Al2FeLaO6 (space group #225) was studied in PBEsol (remark: not the ground state), where its computed energy gap equals 0.00 eV. Within HSE06@PBE, argutite (germanium(IV) oxide) is found to have a computed energy gap of 3.46 eV. Experimentally, GeO2 (P42/mnm) has a band gap of 4.6 eV (rutile). Within PBEsol, V2NbTa3N6 (space group #150) (-1.6% biaxial strain in the (0001) plane) (remark: doubtful) is found to have a density of states within about 0.4 eV of the Fermi energy of 0.208 states/eV per atom. Within PBEsol, Ba6SiGeO10 (space group #121) (+0.5% biaxial strain in the (110) plane) (remark: doubtful) is found to have a hole effective mass (harmonic mean over directions) of 1.136 mₑ. A sheet of PtSe2 (platinum(IV) selenide) was studied in PBE, where its VBM depth below vacuum equals 5.68 eV. Within SevenNet-0 (machine-learned potential), HfTiN2 (space group C2/m) (R-3m order) is found to have a ΔE vs. C2/m order of 13.39 meV/atom. Within PBEsol, ordered Hf0.5Ti0.5O2 (space group #30) (-2.4% biaxial strain in the (001) plane) is found to have a V/N of 10.9 Å3/atom. Within PBE, ordered Ta0.5Nb0.5P (space group #25) (Pmm2 order with 12% unlike pairs) is found to have a ΔEf of -1.01 eV atom⁻¹.